aminated monoclinic HfO2(001), with 3.8 bridging NH2 and 3.8 bridging OH per nm², C atom (bonded to 3 H and C) of intact adsorbed EtOH, coverage 0.95 per nm²
functional: r2SCAN ΔSCF on r2SCAN+rVV10 geometries
remark: not checked against measurements; the surface is metastable, as it has a lower form
carbon 1s core-level binding-energy shift relative to C bonded to 3 H and C in ethanol vapour: -0.27 eV
initial-state part of the C 1s shift (relative to C bonded to 3 H and C in gaseous EtOH): 0.80 eV
final-state (screening) part of the C 1s shift (relative to C bonded to 3 H and C in gaseous EtOH): -1.07 eV

hydroxylated α-cristobalite SiO₂(101) (single silanols, 4.9 OH/nm²), C atom (in a molecule with no bond to the surface; bonded to O and 2 C; one of 4 alike) of intact adsorbed Pd(acac)2, coverage 0.61 per nm²
functional: r2SCAN ΔSCF on r2SCAN+rVV10 geometries
remark: not checked against measurements
core-level C 1s binding-energy shift (relative to C bonded to O and 2 C in gaseous Pd(acac)2): 0.61 eV
initial-state part of the C 1s shift (relative to C bonded to O and 2 C in gaseous Pd(acac)2): 1.18 eV
final-state (screening) part of the C 1s shift (relative to C bonded to O and 2 C in gaseous Pd(acac)2): -0.57 eV